Calculated properties

Compound; Symmetry; System; Theory; Remark; Result
Fe2CoNi intermetallic; P4/mmm; lattice parameters set to Fe2CoPd values; PBE; -; "density of states at the Fermi level 1.092 states/eV per atom; mean Fermi velocity 3.227 10⁵ m/s; spin polarisation near the Fermi level -69.62 %; largest spin moment on one atom 2.738 μB"
CoCu intermetallic; R-3m; -; LDA; doubtful: it includes the strain energy of another functional's geometry; energy relative to the Cmmm structure -64.37 meV/atom
LiInSeTe; I2_12_12_1; (001) plane strained biaxially by +1.5%, remaining dimensions unchanged; AM05; -; "hole mass (harmonic mean over directions) 0.407 m_e; energy relative to the unstrained cell 2.463 meV/atom; mean in-plane stress, positive in tension 0.759 GPa"
Sr2Mn2O5 (strontium manganese oxide); Pbam; spin polarization neglected; WC; doubtful: it includes the strain energy of another functional's geometry; energy relative to the ferromagnetic start 1026 meV per Mn atom
BaCaSb4O12; P-31m; (0001) biaxial strain, ε = -1.6%; PBEsol; -; "energy relative to the unstrained cell 6.914 meV/atom; mean in-plane stress, positive in tension -4.582 GPa"
CdF2; -; sheet, +2% biaxial strain in its plane; HSE06; -; theoretical smallest direct gap 5.859 eV
Ta3CN2; Amm2; +2.4% [100] uniaxial strain, lateral dimensions fixed; PBEsol; -; "energy relative to the unstrained cell 13.46 meV/atom; uniaxial stress, positive in tension 15.49 GPa"
Si4GeSn3; R3m; (0001) biaxial strain, ε = -1.6%; PET-MAD-S 1.6 (machine-learned potential); -; volume 25.0 Å³ per atom